Calculated properties

r²SCAN predicts that a (20-1) slab of monoclinic Ca3PtZn3 in C2/m (terminated by Ca over Ca, Ca and Zn) has a surface energy of 0.55 J/m².
r²SCAN gives a (001) slab of orthorhombic KMnO4 in Pnma (terminated by O over O and K) a surface energy of 0.16 J/m².
r²SCAN gives a (101) slab of tetragonal Ge2LaNi2 in I4/mmm (terminated by a half-occupied layer of La over Ni) a surface energy of 1.38 J/m².
r²SCAN gives a (110) slab of cubic AuInZr in F-43m (terminated by AuInZr over AuInZr) a surface energy of 1.78 J/m².
r²SCAN gives a (001) slab of monoclinic Cs3HO8Se2 in P2_1/m (terminated by O over Cs) a surface energy of 0.18 J/m².
r²SCAN gives a (110) slab of Heusler InPd2Zr (terminated by InPd2Zr over InPd2Zr) a surface energy of 1.43 J/m².
r²SCAN gives a (0001) slab of rhombohedral Ag4Sb2Sr in R-3m (terminated by Ag over Ag and Sb) a surface energy of 0.61 J/m².
r2SCAN+rVV10 predicts that the (111) surface of TlHgAsS3 in Cmce (ending in S (out of TlS) over Hg, S, As (out of AsS), S (out of AsS), As (out of AsS), S, Hg, S (out of AsS), Tl, Tl (out of TlS) and S) has a surface energy of 0.47 J/m².
r²SCAN predicts that a (0001) slab of C40 Si2Ta (terminated by Si2Ta over Si2Ta) has a surface energy of 2.51 J/m².
r²SCAN predicts that a (101) slab of tetragonal O3W in P4/nmm (terminated by a half-occupied layer of O over O) has a surface energy of 0.48 J/m².
r²SCAN gives the (100) surface of Zr8N7 in C2/m (ending in half a plane of N over 4 Zr) a surface energy of 2.54 J/m².
r²SCAN predicts that the (01-12) surface of GdOF in R-3m (ending in OF over Gd) has a surface energy of 0.81 J/m².
r²SCAN gives a (100) slab of tetragonal Ba2O6RuSr in I4/m (terminated by O over O and Ba2SrRuO2) a surface energy of 0.65 J/m².
r²SCAN predicts that a (101) slab of tetragonal BaFeLa2S5 in I4/mcm (terminated by a half-occupied layer of S over La) has a surface energy of 0.75 J/m².
r²SCAN gives a (121) slab of orthorhombic ordered Mg0.5Zn1.5Ga in Immm (terminated by Zn over Zn and 2 Ga) a surface energy of 0.66 J/m².
r²SCAN predicts that a (110) slab of cubic AlCo2Ta in Fm-3m (terminated by AlCo2Ta over AlCo2Ta) has a surface energy of 2.77 J/m².
r²SCAN gives the (100) surface of ScZr5N4 in C2/m (ending in Zr2N over ScZrN2) a surface energy of 1.53 J/m².
r²SCAN gives the (001) surface of SrCu3O4 in Cmmm (ending in half a plane of Sr over Cu3O4) a surface energy of 0.70 J/m².
r²SCAN gives the (01-12) surface of Zr3TiN4 in R-3m (ending in half a plane of N over half a plane of Zr, half a plane of N and ZrTi) a surface energy of 2.25 J/m².
r2SCAN+rVV10 gives a (0001) slab of rhombohedral In3Se3Te in R-3 (terminated by 3 Se over 3 In) a surface energy of 0.15 J/m².
r²SCAN predicts that a (112) slab of tetragonal Cu4O3 in I4_1/amd (terminated by a half-occupied layer of Cu2O2 over Cu2O) has a surface energy of 1.08 J/m².
r2SCAN+U gives a (20-1) slab of monoclinic CeLiO12P4 in C2/c (terminated by O over O and P) a surface energy of 0.80 J/m².
r2SCAN+rVV10 predicts that the (1-10) surface of C5H16Cl2MgO9P2 in P-1 (ending in H (out of H2O3) over 2 H (out of H3Cl), H (out of HO), C (out of CHP2O), H (out of H2O), C (out of CH), 2 H (out of H2O2), C (out of CH), H (out of 3 H), CO, 2 H (out of 3 H), H (out of CH), 2 O (out of H2O2), H (out of CH), HO (out of H2O), HP2O (out of CHP2O), HOCl (out of H4OCl), HO3 (out of H2O3) and CCl) has a surface energy of 0.23 J/m².
r²SCAN gives a (100) slab of pyrite-type O2Sn (terminated by O over Sn) a surface energy of 1.82 J/m².
r²SCAN gives a (010) slab of monoclinic Ca3La2Si4 in P2_1/c (terminated by CaLa over Si) a surface energy of 1.11 J/m².
r²SCAN predicts that the (001) surface of CoGe in Pnma (ending in Ge over Co) has a surface energy of 2.04 J/m².
r²SCAN predicts that the (110) surface of Bi2O3 in P-421c (ending in O over Bi) has a surface energy of 0.33 J/m².
r2SCAN+rVV10 predicts that a (11-20) slab of hexagonal HgK6Se4 in P6_3mc (terminated by K over KSe) has a surface energy of 0.34 J/m².
r²SCAN predicts that the (010) surface of CuCr2O6 in P-1 (ending in half a plane of Cu over O) has a surface energy of 0.37 J/m².
r²SCAN gives a (10-10) slab of trigonal Al2Co3Mn in P-3m1 (terminated by MnCo2Al over Co2Al2) a surface energy of 2.66 J/m².
r²SCAN predicts that a (001) slab of orthorhombic GdPS in Pnma (terminated by S over S and Gd) has a surface energy of 0.53 J/m².
r2SCAN+rVV10 gives a (001) slab of tetragonal ordered Mg0.25Cd0.25Zn0.5Te in I-42m (terminated by a half-occupied layer of Zn over 2 Te) a surface energy of 0.48 J/m².